First-principles data

Task: estimate the rev-vdW-DF2//r²SCAN+rVV10 result for the reaction [C7H17NO2Si]H* + HfCl4 → [C7H17NO2Si]HfCl3* + HCl at a full inhibitor layer of (3-aminopropyl)triethoxysilane (bound by APTES + H* → SiC7H18NO2* + C2H6O; 1.4 per nm²) on a-SiO2 with an OH site density of 4.1 sites/nm² (1.45 nm² cell) (remark: not checked against measurements; from a constrained structure, not a true saddle; one patch of a glass that a learned potential made; the products lie above the transition state; the slab has a lower form).
Answer: transition-state level, with the zero of energy at the separated reactants 0.34 eV